Simulation summary

NiCo$_{6}$W$_{3}$Nb$_{3}$ (space group Cm, monoclinic) by PBEsol → mean atomic volume 13 Å³ per atom